Ta5Ti5N8 (P63/mmc) | DFT (r2SCAN) | bulk modulus 300 GPa
Fe3Mn4S7 (Pmmn) | DFT (r2SCAN) | bulk modulus 20 GPa